TaNb3C2N2 in R-3m
functional: MACE-MPA-0 (machine-learned potential)
energy of formation: -0.75 eV/atom

PdFePt$_3$Ni$_3$ in No. 115
functional: GGA-PBEsol
remark: doubtful: it includes the strain energy of another functional's geometry
energy of formation: -0.09 eV/atom

TaReS$_3$Se in No. 156
functional: PBE+D3(BJ)
energy of formation: -0.74 eV/atom

CrCoAs in P-62m
functional: GGA-PBE
remark: not the ground state
energy of formation: -0.15 eV/atom

MgSiNi$_3$ in No. 221
functional: GGA-PBE
energy of formation: 0.04 eV/atom

TiMoRu$_2$ in No. 123
functional: GGA-PBEsol
energy of formation: -0.27 eV/atom

In$_4$S$_3$Te$_3$ in No. 12
functional: PET-OMAD-S (machine-learned potential)
remark: doubtful: it includes the strain energy of another functional's geometry
energy of formation: -0.34 eV/atom

NiAs-type MoN in P63/mmc
functional: PET-MAD-S 1.6 (machine-learned potential)
energy of formation: -0.29 eV/atom
experimental value: MoN (phase not stated): formation enthalpy -70 kJ/mol

GeSi$_9$ in No. 160
functional: r2SCAN+rVV10
remark: doubtful: it includes the strain energy of another functional's geometry
energy of formation: 0.01 eV/atom

CoAl$_2$ in No. 65
functional: r²SCAN
energy of formation: -0.30 eV/atom

NiFe in No. 69
functional: GGA-PBE
remark: doubtful: it includes the strain energy of another functional's geometry
energy of formation: -0.01 eV/atom

MgSn$_2$ZnO$_4$ in No. 107
functional: MACE-MPA-0 (machine-learned potential)
remark: doubtful: it includes the strain energy of another functional's geometry
energy of formation: -1.56 eV/atom

Ge$_4$SSe$_2$Te in No. 6
functional: r2SCAN+rVV10
remark: doubtful: it includes the strain energy of another functional's geometry
energy of formation: -0.16 eV/atom

TaNbO5 in P2/m
functional: r²SCAN
energy of formation: -2.98 eV/atom

WMoRu5Ir in Amm2
functional: PET-OMat-S (machine-learned potential)
energy of formation: -0.15 eV/atom

SnPbSi in No. 6
functional: LAK
remark: doubtful: it includes the strain energy of another functional's geometry
energy of formation: 0.27 eV/atom

Si$_5$C$_3$ in No. 215
functional: GGA-PBE
remark: doubtful: it includes the strain energy of another functional's geometry
energy of formation: 0.16 eV/atom

HgCdS$_2$ in No. 156
functional: GGA-PBEsol
energy of formation: -0.39 eV/atom

alpha′-NaV$_2$O$_5$
functional: LAK
remark: doubtful: it includes the strain energy of another functional's geometry
energy of formation: -2.64 eV/atom

Ba$_2$AlTaO$_6$ in No. 225, started as C2/m
functional: MACE-MPA-0 (machine-learned potential)
energy of formation: -3.14 eV/atom

TiAg3 in Pm-3m
functional: GGA-PBE
energy of formation: 0.19 eV/atom

TaNbW$_2$ in No. 12, C2/m order with 44% unlike pairs
functional: GGA-PBEsol
energy of formation: -0.06 eV/atom

RuCoIr$_2$Si$_8$ in No. 10
functional: LAK
energy of formation: -0.30 eV/atom

AgAuCu$_2$In$_8$ in No. 89
functional: LDA
remark: doubtful: it includes the strain energy of another functional's geometry
energy of formation: -0.07 eV/atom

TaNi2 in I4/mmm
functional: MACE-MPA-0 (machine-learned potential)
energy of formation: -0.33 eV/atom

HfZr$_3$O$_8$ in No. 65
functional: GGA-PBE
remark: doubtful: it includes the strain energy of another functional's geometry
energy of formation: -3.41 eV/atom

BaAu$_4$Bi$_2$ in No. 166
functional: r²SCAN
remark: doubtful: it includes the strain energy of another functional's geometry
energy of formation: -0.26 eV/atom

Sr$_4$AlTaO$_8$ in No. 12
functional: GGA-PBE
energy of formation: -2.96 eV/atom

Ga$_8$P$_5$N$_2$Sb in No. 160
functional: PET-OMAD-S (machine-learned potential)
energy of formation: -0.20 eV/atom

Mg5ZnO6 in C2/m
functional: r²SCAN
remark: doubtful: it includes the strain energy of another functional's geometry
energy of formation: -2.79 eV/atom

CdZn$_4$Se$_5$ in No. 160
functional: PET-OMat-S (machine-learned potential)
energy of formation: -0.68 eV/atom

SrCaTa$_2$O$_6$ in No. 38
functional: GGA-PBEsol
energy of formation: -2.89 eV/atom